r2SCAN+rVV10 gives orthorhombic Sr6IrPt (No. 38) an average net Bader charge per Sr atom of 0.88 e, an average net Bader charge per Ir atom of -2.77 e and an average net Bader charge per Pt atom of -2.51 e.

r2SCAN+U predicts that Ca2YMn3O9 (Pnma) has an average net Bader charge per Ca atom of 1.60 e, an average net Bader charge per Y atom of 2.25 e, an average net Bader charge per Mn atom of 1.94 e and an average net Bader charge per O atom of -1.25 e.

HSE06 gives Ba3O2(AsO4) (Cmc21) a largest unsigned sphere-projected magnetic moment among oxygen sites of 0.53 μB.

r2SCAN predicts that tetragonal CoPd6Ag (No. 123) has a Fermi-level DOS projected onto Co 3d orbitals (per eV per Co atom) of 0.69, a Fermi-level DOS projected onto Pd 4d orbitals (per eV per Pd atom) of 1.08 and a Fermi-level DOS projected onto Ag 4d orbitals (per eV per Ag atom) of 0.090.

r2SCAN gives Sr2GaGe (P21/m) a Drude plasma frequency of 2.11 eV, a root-mean-square Fermi velocity of 3.21 ×10⁵ m/s, a ρλ of 38.1 ×10⁻¹⁶ Ω m², a minimum plasma energy ħω_p of 1.16 eV, a max. plasma freq. of 2.67 eV and a resistivity × MFP along the best axis of 24.8 ×10⁻¹⁶ Ω m².

r2SCAN gives orthorhombic VWB3 (No. 63) a color coordinate L* of 81, a CIELAB a* of 1, a b* value of 10 and a CIELAB chroma C* of 10.

r2SCAN+rVV10 gives GeSe (R-3m) an electric field gradient Vzz at Ge of -5.98 ×10²¹ V/m², a (Vxx − Vyy)/Vzz at the Ge site of 0.00, a magnitude of the Ge quadrupole coupling constant of 28.3 MHz, a highest-frequency Ge NQR line of 4.72 MHz, an electric field gradient Vzz at Se of -9.17 ×10²¹ V/m² and a (Vxx − Vyy)/Vzz at the Se site of 0.00.

r2SCAN predicts that BaAgCuF6 (P312) has a B0 of 55 GPa.

r2SCAN+U gives Ni2CoTeO6 (R3) an E_above_hull of 0.0 meV/atom, a mass per unit volume of 6.28 g/cm3 and a spin-orbit-corrected formation energy per atom of -1.272 eV atom⁻¹.

r2SCAN gives trigonal Ti3CAsN (No. 164) a Drude plasma frequency of 2.94 eV, a root-mean-square Fermi velocity of 4.14 ×10⁵ m/s, a ρλ of 24.8 ×10⁻¹⁶ Ω m², a minimum plasma energy ħω_p of 2.54 eV, a max. plasma freq. of 3.13 eV and a resistivity × MFP along the best axis of 22.0 ×10⁻¹⁶ Ω m².

r2SCAN + SOC gives monoclinic C18H20 (No. 14) a spin splitting ΔEVB of 0.00 meV, a valence-band spin-splitting constant of 0.00 eV Å, a SOC-induced conduction-band spin splitting of 0.00 meV and a conduction band spin splitting parameter αc of 0.00 eV Å.

r2SCAN predicts that orthorhombic Cr2Ir3B5 (No. 44) has a ρλ along the worst axis of 39.5 ×10⁻¹⁶ Ω m².